transition-state theory on RPBE with r2SCAN+rVV10's prefactor gives a single Sb adatom at a close-packed step of Ag(100) (remark: the same calculation in r2SCAN+rVV10 missed its lab check on barriers) an interlayer mass-transport rate per path, hopping mechanism, downward, at 25 °C of 5.2e-06 s⁻¹, an interlayer mass-transport rate per path, hopping mechanism, downward, at 100 °C of 0.019 s⁻¹, an interlayer mass-transport rate per path, hopping mechanism, downward, at 250 °C of 210 s⁻¹ and an interlayer mass-transport rate per path, hopping mechanism, downward, at 400 °C of 37000 s⁻¹.
transition-state theory on RPBE with PBEsol's prefactor predicts that a single Co adatom at an A step (with a square microfacet) of Rh(111) (remark: the same calculation in r2SCAN+rVV10 missed its lab check on barriers) has an interlayer mass-transport rate per path, hopping mechanism, downward, at 25 °C of 110000 s⁻¹, an interlayer mass-transport rate per path, hopping mechanism, downward, at 100 °C of 3.3e+06 s⁻¹, an interlayer mass-transport rate per path, hopping mechanism, downward, at 250 °C of 1.7e+08 s⁻¹ and an interlayer mass-transport rate per path, hopping mechanism, downward, at 400 °C of 1.5e+09 s⁻¹.